{"compound": "Cs3PdPb4", "space_group": "Pmmn", "method": "r²SCAN", "partial DOS of Pd 4d states at EF per eV and Pd atom": 0.32, "partial DOS of Pb 6s states at EF per eV and Pb atom": 0.020, "partial DOS of Pb 6p states at EF per eV and Pb atom": 0.43}